Simulation summary

* tetragonal Mn4GeAs (space group P4mm): DFT-r2SCAN D_calc 6.51 g/cm3, decomposition energy (negative if stable) 1 meV per atom, cohesive energy (E_coh) 3.55 eV/atom, density of states at the Fermi energy 0.40 per eV per atom
* hexagonal LuTlPo2 (space group P6_3/mmc): r2SCAN+rVV10 D_calc 9.37 g/cm3, decomposition energy (negative if stable) 7 meV per atom, cohesive energy (E_coh) 3.83 eV/atom
* Mn2V4O13 (space group C2): r2SCAN+U D_calc 2.12 g/cm3, decomposition energy (negative if stable) 46 meV per atom
* orthorhombic PtSiSb (space group Pbca): DFT-r2SCAN D_calc 9.79 g/cm3, decomposition energy (negative if stable) -23 meV per atom, cohesive energy (E_coh) 4.82 eV/atom
* CoMn2TaO6 (space group P1): DFT-r2SCAN D_calc 6.84 g/cm3, decomposition energy (negative if stable) 72 meV per atom, cohesive energy (E_coh) 5.82 eV/atom
* MnVO3 (space group Cc): DFT-r2SCAN D_calc 5.07 g/cm3, decomposition energy (negative if stable) 43 meV per atom, cohesive energy (E_coh) 5.64 eV/atom
* Sc7ZrTi (space group Ama2): DFT-r2SCAN D_calc 3.52 g/cm3, decomposition energy (negative if stable) 47 meV per atom, cohesive energy (E_coh) 4.24 eV/atom, density of states at the Fermi energy 0.99 per eV per atom
* monoclinic Ca3Fe9O16 (space group Cm): r2SCAN+U D_calc 4.38 g/cm3, decomposition energy (negative if stable) 74 meV per atom
* triclinic ordered ZrI0.5Br0.5Cl (space group P-1): r2SCAN+rVV10 D_calc 4.96 g/cm3, decomposition energy (negative if stable) 60 meV per atom, cohesive energy (E_coh) 4.52 eV/atom
* tetragonal SrSnF4 (space group P4/nmm): r2SCAN+rVV10 D_calc 5.10 g/cm3, decomposition energy (negative if stable) 15 meV per atom, cohesive energy (E_coh) 4.85 eV/atom
* cubic TaCoGe (space group F-43m): DFT-PBE D_calc 11.16 g/cm3, cohesive energy (E_coh) 6.12 eV/atom
* tetragonal tricarbon tetranitride (C3N4) (space group I-42m): DFT-PBE D_calc 3.64 g/cm3, decomposition energy (negative if stable) 630 meV per atom, cohesive energy (E_coh) 5.76 eV/atom [observed: C3N4 (cubic (c-C3N4), primitive): density = 2.62 g/cm³ (X-ray density, recovered to ambient, X-ray diffraction)]
* rorisite (CaClF) (space group P4/nmm): DFT-r2SCAN D_calc 3.06 g/cm3, decomposition energy (negative if stable) -27 meV per atom
* trigonal Bi2Sn2Te5 (space group P3m1): r2SCAN+rVV10 D_calc 7.09 g/cm3, decomposition energy (negative if stable) 13 meV per atom, cohesive energy (E_coh) 2.99 eV/atom
* BeInAlTe4 (space group I-4): r2SCAN+rVV10 D_calc 5.19 g/cm3, decomposition energy (negative if stable) -3 meV per atom, cohesive energy (E_coh) 3.38 eV/atom
* tetragonal Rb2TaCl6 (space group I4/mmm): r2SCAN+rVV10 D_calc 3.80 g/cm3, decomposition energy (negative if stable) -22 meV per atom, cohesive energy (E_coh) 3.98 eV/atom
* monoclinic Li4Ti3O8 (space group C2): r2SCAN+U D_calc 3.46 g/cm3, decomposition energy (negative if stable) 15 meV per atom
* monoclinic CuCrO(PO4) (space group C2/c): DFT-r2SCAN D_calc 4.48 g/cm3, cohesive energy (E_coh) 5.14 eV/atom
* orthorhombic bismuth(III) fluoride (BiF3) (space group Ama2): DFT-r2SCAN D_calc 7.87 g/cm3, decomposition energy (negative if stable) 26 meV per atom, cohesive energy (E_coh) 3.82 eV/atom [observed: BiF3 (phase not stated): density = 8.25 g/cm³ (293 K), cohesive energy = 3.47 eV per atom (heats of formation)]
* CsAg3S2 (space group P-3m1): DFT-r2SCAN D_calc 4.59 g/cm3, decomposition energy (negative if stable) -35 meV per atom, cohesive energy (E_coh) 3.07 eV/atom
* tetragonal Rb4K2Xe3Te3 (space group I4/mmm): DFT-r2SCAN D_calc 3.89 g/cm3, decomposition energy (negative if stable) 77 meV per atom, cohesive energy (E_coh) 1.81 eV/atom
* rhombohedral NdSb7Te2 (space group R-3m): r2SCAN+rVV10 D_calc 6.64 g/cm3, decomposition energy (negative if stable) 134 meV per atom, density of states at the Fermi energy 0.43 per eV per atom
* Zr4CdIn2 (space group Cmmm): DFT-r2SCAN D_calc 7.64 g/cm3, cohesive energy (E_coh) 4.40 eV/atom, density of states at the Fermi energy 0.61 per eV per atom
* orthorhombic Hf6Zr2Co (space group Amm2): DFT-r2SCAN D_calc 11.32 g/cm3, decomposition energy (negative if stable) 142 meV per atom, cohesive energy (E_coh) 5.99 eV/atom, density of states at the Fermi energy 1.06 per eV per atom
* orthorhombic CeRe2B6 (space group Immm): DFT-r2SCAN D_calc 10.50 g/cm3, decomposition energy (negative if stable) 70 meV per atom, cohesive energy (E_coh) 6.73 eV/atom, density of states at the Fermi energy 0.31 per eV per atom
* tetragonal BaMn2Sb2 (space group I4/mmm): DFT-r2SCAN D_calc 5.79 g/cm3, decomposition energy (negative if stable) -98 meV per atom, cohesive energy (E_coh) 3.47 eV/atom
* tetragonal CeIrGa (space group P4/nmm): DFT-r2SCAN D_calc 10.36 g/cm3, decomposition energy (negative if stable) 124 meV per atom, cohesive energy (E_coh) 5.42 eV/atom, density of states at the Fermi energy 1.03 per eV per atom
* tetragonal calcium pernitride (CaN2) (space group I4/mmm): DFT-PBE D_calc 2.90 g/cm3, decomposition energy (negative if stable) 11 meV per atom, cohesive energy (E_coh) 4.64 eV/atom, density of states at the Fermi energy 0.44 per eV per atom
* hexagonal Si2BON3 (space group P-62c): DFT-r2SCAN D_calc 2.48 g/cm3, decomposition energy (negative if stable) 40 meV per atom, cohesive energy (E_coh) 6.34 eV/atom
* tetragonal CuWPN4 (space group I-4): DFT-PBE D_calc 6.30 g/cm3, decomposition energy (negative if stable) 162 meV per atom, cohesive energy (E_coh) 5.31 eV/atom
* tetragonal MnNi2Pt (space group P4/mmm): DFT-PBE D_calc 12.01 g/cm3, decomposition energy (negative if stable) 13 meV per atom, cohesive energy (E_coh) 4.96 eV/atom, density of states at the Fermi energy 0.77 per eV per atom
* FeWF6 (space group P-1): r2SCAN+U D_calc 5.29 g/cm3, decomposition energy (negative if stable) -53 meV per atom